First-principles data

* GaP with one Cd atom knocked off its site: PBEsol Born-Oppenheimer dynamics with relativistic knock-on kinematics minimum electron energy for atomic displacement 284 keV
* crystal of GaP with magnesium doping of 10^16.9 per cm³, thermally annealed at 550 °C following 720 °C growth at anion share 0.5 under hydrogen at 10^−1 bar: r²SCAN log10 of the p-type carrier density in 1/cm³ 16.88, acceptor binding energy 0.0392 eV, supersaturation in energy terms -0.526 eV
* orthorhombic CdAgSb₂O₇ in Imma, no. 74: DFT-r2SCAN theoretical energy band gap 0.62 eV
* tetragonal Rh₂SrGe₂(103) slab in I4/mmm, no. 139: DFT-r2SCAN surface formation energy 1.12 J/m^2